Compound	Space group	experimental value	Functional	Calculated band gap [eV]
Ba2CuAgAs2	P-6m2	-	HSE06	0.51
orthorhombic CuN4Ti6	Cmcm, #63	-	HSE06	0.00
CsLiNpBr6	P-31c	-	HSE06	3.24
rhombohedral FeI12Y7	R-3, #148	-	HSE06	0.44
monoclinic Pa2RbS8Sb	Cm, #8	-	r²SCAN+rVV10	1.13
monoclinic BaBr8Cu2Mn	C2/m, #12	-	HSE06	1.03
Cu2CdGeTeS3	Cm	-	HSE06	1.21
triclinic C17H15IO2S	P-1, #2	-	HSE06	3.50
monoclinic La2Se3	P2_1/m, #11	La2Se3 (I-43d): band gap 2.3 eV	HSE06	1.40
PbCdGeO5	C2/c	-	r²SCAN	1.32
monoclinic LiNb13O33	C2/m, #12	-	HSE06	3.18
tetragonal HfSc4Zn5	P4/mmm, #123	-	r²SCAN	0.00
monoclinic GaLa2O6Sc	P2_1/c, #14	-	HSE06	6.15
tetragonal Al2OSi	I-42d, #122	-	HSE06	0.00
monoclinic BaCd2Rb2Se4	C2/m, #12	-	HSE06	2.13
La2S3	P21/m	La2S3 (phase not stated): band gap 2.91 eV	HSE06	2.01